Computed values

| formula | space group | functional | result |
|---|---|---|---|
| GaGeMoO6 | P42nm | r²SCAN+U | V<sub>zz</sub>(Ga) 2.62 ×10²¹ V/m²; gallium electric field gradient (EFG) asymmetry parameter 0.54; size of the Ga NMR quadrupolar coupling C<sub>Q</sub> 10.8 MHz; max. NQR freq. (Ga) 5.68 MHz; V<sub>zz</sub>(Ge) 2.71 ×10²¹ V/m²; germanium electric field gradient (EFG) asymmetry parameter 0.41 |
| trigonal Sc<sub>3</sub>Pd<sub>2</sub>Cu | P-3m1, trigonal | DFT-r2SCAN | Sc-3d N(E<sub>F</sub>) per eV per Sc atom 0.75; Pd-4d N(E<sub>F</sub>) per eV per Pd atom 0.19; Cu-3d N(E<sub>F</sub>) per eV per Cu atom 0.12 |
| orthorhombic Tl<sub>5</sub>Br<sub>4</sub>Cl | Immm, orthorhombic | r²SCAN+rVV10 | 6s orbital population per Tl atom (occupied states) 1.9; occupied Tl 6s band center relative to the valence band maximum -3.90 eV; 6p orbital population per Tl atom (occupied states) 0.8; 4p orbital population per Br atom (occupied states) 5.4; occupied Br 4p band center relative to the valence band maximum -2.06 eV; 3p orbital population per Cl atom (occupied states) 5.4 |
| cubic Cu<sub>7</sub>Au | Fm-3m, cubic | DFT-r2SCAN | calculated E<sub>g</sub> 0.00 eV |
| orthorhombic Mg<sub>8</sub>Au<sub>2</sub>Al | Imm2, orthorhombic | DFT-r2SCAN | worst-axis ρ<sub>0λ</sub> 16.2 ×10⁻¹⁶ Ω m² |
| orthorhombic Ba<sub>2</sub>Ga<sub>3</sub>Al<sub>5</sub> | Ibam, orthorhombic | DFT-r2SCAN | elastic constant C<sub>44</sub> 35.9 GPa; elastic constant C<sub>55</sub> 46.7 GPa; elastic constant C<sub>66</sub> 45.1 GPa |
| TaCu2 | P6/mmm | DFT-r2SCAN | minimum Cu–Cu interatomic distance 2.45 Å; minimum Ta–Ta interatomic distance 2.60 Å |
| orthorhombic Ca<sub>3</sub>Rh<sub>4</sub>Sb<sub>4</sub> | Immm, orthorhombic | DFT-r2SCAN | ⟨V<sub>Bader</sub>⟩(Ca) 13.3 Å^3; ⟨V<sub>Bader</sub>⟩(Rh) 21.1 Å^3; ⟨V<sub>Bader</sub>⟩(Sb) 26.7 Å^3 |
| hexagonal Cs<sub>6</sub>TiS<sub>4</sub> | P6<sub>3</sub>mc, hexagonal | r²SCAN+rVV10 | net spin moment 0.00 μ_B/atom |
| tetragonal Nb<sub>5</sub>W<sub>4</sub>Rh | P4/mmm, tetragonal | DFT-r2SCAN | imaginary part of the dielectric constant due to interband transitions at 3 eV 18; imaginary part of the dielectric constant due to interband transitions at 5 eV 20 |
| orthorhombic LuYCr<sub>2</sub>O<sub>8</sub> | F222, orthorhombic | r²SCAN+U | m<sub>h</sub>* (∥ a) 2.4 m0; m*<sub>h</sub>,b 8.8 m0; m<sub>h</sub>* (∥ c) 11 m0 |
| monoclinic La<sub>2</sub>O(CN<sub>2</sub>)<sub>2</sub> | C2/c, monoclinic | DFT-HSE06 | calculated minimum vertical gap between the valence and conduction bands 4.75 eV; calculated E<sub>g</sub> (with SOC) 4.53 eV |